Calculated properties

Within WC, the (10-10) intermetallic Ti3Co2Cu3 surface (space group P-62m, #189) (5.6 Å film) is found to have a density of states within about 0.2 eV of the Fermi level of 1.145 states/eV per atom.
Within DFT (PBEsol), Hf at the Nb position (Hf_{Nb}) in niobium vanadium antimonide (NbVSb4) (space group Cm, #8) (1 in 6) is found to have a density of states within about 0.4 eV of the Fermi level of 0.381 states/eV per atom.
Within DFT-LDA, ScGe2 (scandium digermanide) (space group C2/c, #15) is found to have a density of states within about 0.4 eV of the Fermi level of 0.418 states/eV per atom.
Within HISS, a (100) slab of KSnBr3 (potassium tin tribromide) (space group Cmcm, #63) (8.6 Å film) (remark: doubtful: it includes the strain energy of another functional's geometry) is found to have a surface energy of 0.12 J/m2.
A 2D sheet of HfS2Se2Zr (space group Pm, #6) (1 layer) was studied in optB88-vdW, where its computed band gap equals 0.85 eV.
A (001) slab of padmaite (BiPdSe) (6.4 Å film) was studied in r2SCAN+SOC, where its ionization energy equals 4.78 eV.
Neutral Cu at an interstitial site (Cu_{i}) in nickel molybdenum fluoride (NiMoF6) (space group R-3, #148) (32-atom cell, from the pure elements) was studied in r2SCAN+rVV10, where its formation energy equals 2.00 eV.
The (100) surface of Mn2Fe5Al (space group I4/mmm) (7.7 Å film) was studied in HSE06 hybrid DFT (remark: doubtful: it includes the strain energy of another functional's geometry), where its surface energy equals 1.24 J/m2.
Within GAM, the (110) surface of Fr2NaAsBr6 (space group Fm-3m) (11.7 Å film) is found to have an electron affinity of 3.56 eV.
Within HSE12s, the (001) PoSe3 surface (space group Im-3m, #229) (14.7 Å film) is found to have a density of states within about 0.2 eV of the Fermi level of 0.488 states/eV per atom.
Within DFT (PBEsol), the (11-20) surface of Hf3NbC2Si2 (space group P3m1) (4.8 Å film) is found to have a work function of 3.39 eV.
Within DFT-LDA, intermetallic Mg4NiCu (space group P4/mcc, #124) is found to have a density of states within about 0.4 eV of the Fermi level of 0.394 states/eV per atom.
Within DFT (PBEsol), the (010) surface of PbSnSTe (space group P21/m) (6.5 Å film) is found to have a surface energy of 0.43 J/m2.
Within PBEsol+SOC, a (001) slab of uranium chromium oxide (UCrO4) (space group P21/c, #14) (10.7 Å film) is found to have an ionization energy of 3.51 eV.
Mo substituting for Zr (8-fold site) in Zr5Si3N (space group P63/mcm) (1 in 20) was studied in r2SCAN meta-GGA, where its substitution energy equals 0.29 eV.
intermetallic VFe2Ni3 (space group P4/mmm, #123) was studied in DFT (PBEsol), where its lattice constant a equals 2.474 Å, its lattice constant c equals 10.74 Å, its density equals 8.552 g/cm³, its mean distance to the nearest neighbour equals 2.474 Å and its mean distance from Ni to its 12 nearest neighbours equals 2.494 Å.
Within HSE06 hybrid DFT, TiVO3 (space group R3c) is found to have a computed widest gap near the Fermi level of 1.037 eV, a computed gap between filled and empty levels of 1.037 eV and a largest spin moment on one atom of 2.298 μB.
A neutral Se vacancy defect (VSe) in Ge4SSeTe2 (space group R3m, #160) (32-atom cell, from the pure elements) was studied in SevenNet-l3i5 (machine-learned potential), where its formation energy equals 1.14 eV.
The neutral Ca self-interstitial (Ca_{i}) in rubidium calcium cadmium fluoride (Rb2CaCdF6) (space group Fm-3m, #225) (40-atom cell, from the pure elements) was studied in AM05 (remark: doubtful: it includes the strain energy of another functional's geometry), where its formation energy equals 3.42 eV.
Cs2CuNbS4 (space group Fddd) was studied in DFT (PBEsol), where its volume equals 29.8 Å³/atom.
CrMo2CN2 (space group P-6m2) was studied in PET-OMat-S (machine-learned potential), where its bulk modulus equals 273 GPa.
Within PET-OMat-S (machine-learned potential), a neutral Y vacancy defect (VY) in intermetallic Mg3Y3Ir2Zn (space group P31m, #157) (27-atom cell, from the pure elements) is found to have a formation energy of 1.78 eV.
Within r2SCAN meta-GGA, the neutral Pd self-interstitial (Pd_{i}) in intermetallic Ba6PdAu2Ag (space group R3, #146) (30-atom cell) is found to have a largest shift of a host atom of 0.380 Å.
Within vdW-DF3-opt2, magnesium platinum silicide (Mg2Pt3Si) (space group R-3m, #166) is found to have a density of states within about 0.4 eV of the Fermi level of 0.260 states/eV per atom.
Within AM05, yttrium scandium bismuth telluride (Y2Sc2BiTe3) (space group Cmmm, #65) is found to have a density of states within about 0.4 eV of the Fermi level of 0.673 states/eV per atom.
A (010) slab of NaC (disodium acetylide) (space group Immm, #71) (10.8 Å film) was studied in DFT-LDA, where its electron affinity equals 2.12 eV.
Within SevenNet-0 (machine-learned potential), La2Sc2BiSb (space group I4mm) is found to have a formation energy of -0.82 eV/atom.
Within PET-OMat-S+D3(BJ) (machine-learned potential), the (0001) surface of Sc2Te3 (space group R-3c) (6.6 Å film) is found to have a surface energy of 0.91 J/m2.
intermetallic Ba3Zn4Ga2 (space group C2/m, #12) was studied in r2SCAN+SOC, where its density of states within about 0.4 eV of the Fermi level equals 0.820 states/eV per atom.
Al at the Sn position (AlSn) (site 2 of 3) in tin germanide (Sn3Ge2) (space group F222, #22) (1 in 18) was studied in r2SCAN meta-GGA, where its density of states within about 0.4 eV of the Fermi level equals 0.118 states/eV per atom.
lithium tantalum bismuth oxide (Li6TaBiO8) (space group Fmm2, #42) was studied in DFT (PBEsol), where its mean electron effective mass equals 0.96 m_e.
Within r2SCAN meta-GGA, a neutral Ag vacancy defect (VAg) in intermetallic CoAgCu5 (space group I4mm, #107) (35-atom cell) (remark: doubtful: the cells may be in different spin or electronic states, so their differences needn't come from the stated change) is found to have a density of states within about 0.4 eV of the Fermi level of 0.405 states/eV per atom, a spin polarisation near the Fermi level of -33.48 %, a net spin moment of the cell of 9.318 μB and a largest spin moment on one atom of 2.004 μB.